DFT results

[DFT-PBE] CaZrO3 in P3m1, (11-20) surface, 3.5 Å film: conduction band minimum below the vacuum level = 1.44 eV
[DFT-PBE] YScInN3 in Imm2, (010) facet, thickness t = 4.7 Å: avg. NN distance r_NN = 2.256 angstrom, slab thickness d between the centres of the outermost atoms = 2.606 angstrom, minimum atomic pair distance r_min = 2.153 angstrom
[DFT-PBEsol] CaCuP in P63/mmc, neutral Vac(Ca), pure-element reservoirs, 24-atom supercell: energy of formation = 3.58 eV
[DFT-PBEsol] Mg2ZnO3 in I4/mmm, (001) facet, thickness t = 12.7 Å: conduction band minimum below the vacuum level = 2.32 eV
[DFT-PBEsol] hexagonal diamond (C), (10-10) facet, hydrogen-terminated film, 8.7 Å thick: computed electronic band gap = 2.18 eV; vs experimental value: bulk C (diamond, Fd-3m): band gap 5.47 eV (300 K)
[DFT-PBE] cubic Heusler Mn3Ge in Fm-3m (remark: doubtful): DOS near E_F (about ±0.4 eV) = 0.745 states/eV per atom, electron spin polarization in an energy window around E_F = 78.67 %, max. atomic spin moment m_s = 2.508 μ_B; vs experimental value: Mn3Ge (hexagonal, P63/mmc): ordered moment 2 μB (for Mn, neutron diffraction)
[rev-vdW-DF2] alpha-MoTe2, 2D slab, 3 layers thick: avg. NN distance r_NN = 2.730 angstrom, vertical height h between the lowest and highest atoms = 17.70 angstrom, mean interlayer distance = 7.034 angstrom
[DFT-r2SCAN] LiLu2Pt in Fm-3m: average volume per atom = 20.1 Å³ per atom
[PW91] Al4PAs3 in Amm2: harmonic average of the effective mass of holes over crystal directions = 0.253 m0
[HSE06@PBE] beta-Y2Si2O7, (110) facet, thickness t = 5.4 Å: computed electronic band gap = 5.36 eV
[rev-vdW-DF2] W3MoSe4Te4 in P3m1, neutral Vac(Te) (site 4 of 4), 36-atom supercell: average outward displacement of the defect's nearest neighbors = -0.021 angstrom, maximum host-atom displacement = 0.029 angstrom
[DFT-PBE] EuLuHgCd in I-4m2: average volume per atom = 27.0 Å³ per atom